Calculated properties

Formula, System, Theory, Remark, Stable charge with the Fermi level at the VBM of amorphous ZrO2 [e], Stable charge with the Fermi level at the CBM of amorphous ZrO2 [e]
an O vacancy near the interface of amorphous ZrO2 on amorphous Al2O3, "0.6 Å into the amorphous ZrO2 from interface 1, at a site bonded to 3 Zr", TASK, one site in one model; shallow levels aren't counted; a lower structure may be missing, 2, 0.00